First-principles data

## Zr₁₀CuSn₇ [P3̄1m]
r2SCAN results
ρλ figure of merit along the worst transport axis: 41.8 ×10⁻¹⁶ Ω m²

## CaGaGe [Imm2]
r2SCAN results
ρλ figure of merit along the worst transport axis: 52.0 ×10⁻¹⁶ Ω m²

## ordered Sr₀.₅Ca₀.₅Ag [Pmma]
r2SCAN results
ρλ figure of merit along the worst transport axis: 23.4 ×10⁻¹⁶ Ω m²

## CrZnAl₂ [I4/mmm]
r2SCAN results
ρλ figure of merit along the worst transport axis: 18.6 ×10⁻¹⁶ Ω m²

## CaPtIn [P6̄2m]
r2SCAN results
ρλ figure of merit along the worst transport axis: 19.7 ×10⁻¹⁶ Ω m²

## ZrCu₂Zn₃ [P6₃/mmc]
r2SCAN results
ρλ figure of merit along the worst transport axis: 21.7 ×10⁻¹⁶ Ω m²

## Mn₅Co₆Ge [Immm]
r2SCAN results
ρλ figure of merit along the worst transport axis: 21.4 ×10⁻¹⁶ Ω m²
charge-current spin polarization P_j: 100 %

## Hf2RhAu [C2/m]
r2SCAN results
ρλ figure of merit along the worst transport axis: 36.0 ×10⁻¹⁶ Ω m²

## Sr₂CuGe₂ [C2/m]
r2SCAN results
ρλ figure of merit along the worst transport axis: 57.5 ×10⁻¹⁶ Ω m²

## YHfZn₁₇ [R3m]
r2SCAN results
ρλ figure of merit along the worst transport axis: 22.5 ×10⁻¹⁶ Ω m²

## Pa4AmO10 [R-3m]
r2SCAN results
ρλ figure of merit along the worst transport axis: 361 ×10⁻¹⁶ Ω m²
charge-current spin polarization P_j: -29 %

## Ca₂ScMgO [P4/mmm]
r2SCAN results
ρλ figure of merit along the worst transport axis: 34.0 ×10⁻¹⁶ Ω m²